{"compound": "InGaP2(100) [zincblende (110)]/Si3Ge(112) [diamond structure (110)] interface, lattice match 2", "method": "r2SCAN+rVV10", "remark": "not checked against measurements", "valence band offset E_v(InGaP2) − E_v(Si3Ge) [eV]": -0.42, "conduction band offset E_c(InGaP2) − E_c(Si3Ge) [eV]": 0.51}
{"compound": "Nb3Te(110)/ZrGe(010) interface", "method": "r2SCAN+rVV10", "work of separation W_sep [J/m²]": 4.24, "smallest cross-interface atomic separation [Å]": 2.60, "contact potential V_c [eV]": -0.07}
{"compound": "P3121 Te(10-10) on F-43m GaN(100)", "method": "r2SCAN+rVV10 with HSE06 band edges", "valence band offset E_v(Te) − E_v(GaN) [eV]": 1.80, "conduction band offset E_c(Te) − E_c(GaN) [eV]": -0.79}
{"compound": "cubic ZnS(110)/Y2O3(110) interface", "method": "r2SCAN+rVV10 with HSE06 band edges", "valence band offset E_v(ZnS) − E_v(Y2O3) [eV]": 1.67, "conduction band offset E_c(ZnS) − E_c(Y2O3) [eV]": -0.61}
{"compound": "TmAu(100)/Ir2P(100) interface", "method": "r2SCAN+rVV10", "work of separation W_sep [J/m²]": 4.79, "smallest cross-interface atomic separation [Å]": 2.61, "contact potential V_c [eV]": -1.47}
{"compound": "largely disordered AlZr on amorphous ZrO2 with 4.5 O/nm² between them", "method": "r2SCAN with HSE06 band edges", "remark": "a learned potential made the glass; doubtful", "Φ_Bp [eV]": 4.334}
{"compound": "2D heterostructure WSeTe/WSi2N4", "method": "r2SCAN+rVV10", "binding energy E_b [meV Å⁻²]": 19.41, "interlayer distance d [Å]": 3.562, "interface dipole Δ [eV]": 0.145}
{"compound": "Cu3Sn(001)/AlF3(11-20) interface", "method": "r2SCAN+rVV10", "smallest cross-interface atomic separation [Å]": 2.68, "interface dipole Δ [eV]": -0.12}
{"compound": "GaN covered by Sr0.9Ga0.1O1.05", "method": "r2SCAN with hybrid band edges", "remark": "a learned potential made the glass", "valence band offset (barrier for holes) [eV]": 0.173}
{"compound": "largely disordered Ti3Be on top of HfO2", "method": "r2SCAN with HSE06 band edges", "remark": "a learned potential made the glass; doubtful", "Φ_Bp [eV]": 4.241}
{"compound": "V/BP(001) interface", "method": "r2SCAN with HSE06 band edges", "remark": "this method failed a lab check: a barrier's change between two contacts on one III–V crystal; this method failed a lab check: a barrier's change between two nitrides or other such compounds on Si or Ge", "Φ_Bn [eV]": 0.83, "Φ_Bp [eV]": 1.12}
{"compound": "junction between KTaO3 and CaZrxHf1−xO3 (x = 0.25), pseudomorphic on CaZr0.25Hf0.75O3(001)", "method": "a dielectric-dependent hybrid+SOC", "valence band offset E_v(KTaO3) − E_v(CaZr0.25Hf0.75O3) [eV]": 0.267, "calculated band gap E_g of KTaO3 [eV]": 3.769, "calculated band gap E_g of CaZr0.25Hf0.75O3 [eV]": 6.508}
{"compound": "HfGeTe4(010)/SrO(100) interface", "method": "r2SCAN+rVV10 with HSE06 band edges", "valence band offset E_v(HfGeTe4) − E_v(SrO) [eV]": 1.23, "conduction band offset E_c(HfGeTe4) − E_c(SrO) [eV]": -2.89}
{"compound": "Pnma GeS(100) on P21/c Bi2O3(010)", "method": "r2SCAN+rVV10", "work of separation W_sep [J/m²]": 0.41, "smallest cross-interface atomic separation [Å]": 1.94, "interface dipole Δ [eV]": 1.41}
{"compound": "PtSi(110)/Si0.5Ge0.5(111) contact with Zr_Pt at the interface", "system": "sheet concentration of 1.25×10¹⁴ atoms/cm²", "method": "DFT (r2SCAN)", "remark": "another sort of site lies lower; an idealized interface; this method failed its lab check", "E(solute at interface) − E(solute in bulk PtSi) [eV]": -0.79}
{"compound": "Gd on BeTe(110)", "method": "DFT (r2SCAN)", "interface energy E_int [J/m²]": -1.37}
{"compound": "junction between In0.3125Ga0.6875As0.25Sb0.75 and InAs, pseudomorphic on InAs(001)", "method": "HSE06+SOC", "conduction band offset E_c(InAs) − E_c(In0.3125Ga0.6875As0.25Sb0.75) [eV]": -0.553, "valence band offset E_v(In0.3125Ga0.6875As0.25Sb0.75) − E_v(InAs) [eV]": 0.539, "calculated band gap E_g of In0.3125Ga0.6875As0.25Sb0.75 [eV]": 0.313, "calculated band gap E_g of InAs [eV]": 0.300}
{"compound": "film of RhTe(10-10) on Ba2ZnAs2(010)", "method": "r2SCAN+rVV10 with HSE06 band edges", "remark": "this method failed a lab check: a barrier's change between two metals on one substrate", "Φ_Bn [eV]": 0.90, "Φ_Bp [eV]": 0.22}
{"compound": "CdTc on amorphous HfO2", "method": "DFT (r2SCAN)", "remark": "a learned potential made the glass; this method failed a lab check: effective work function on HfO₂", "effective work function [eV]": 3.766}
{"compound": "film of HfIr3(110) on ScAl3N4(010) [wurtzite (11-20)]", "method": "r2SCAN+rVV10 with HSE06 band edges", "remark": "this method failed a lab check: a barrier's change between two metals on one substrate", "Φ_Bn [eV]": 2.52, "Φ_Bp [eV]": 2.52}
{"compound": "P6422 TaSi2(0001) on P63/mmc Co(0001)", "method": "r2SCAN+rVV10", "work of separation W_sep [J/m²]": 4.42, "smallest cross-interface atomic separation [Å]": 2.25, "contact potential V_c [eV]": -0.72}
{"compound": "4H-SiC covered by Hf0.7Nd0.3O1.85", "method": "dielectric-dependent PBE0", "remark": "a learned potential made the glass; 4f levels left out", "calculated E_g,ins [eV]": 5.842}
{"compound": "film of TaB2(10-12) on Sr3Ti2O7(001)", "method": "r2SCAN+rVV10 with HSE06 band edges", "remark": "this method failed a lab check: a barrier's change between two metals on one substrate", "Φ_Bn [eV]": -0.10, "Φ_Bp [eV]": 3.55}
{"compound": "Ta2O5(100)/YFeO3(110) interface", "method": "r2SCAN+rVV10", "work of separation W_sep [J/m²]": 1.72, "smallest cross-interface atomic separation [Å]": 2.04, "interface dipole Δ [eV]": 1.56}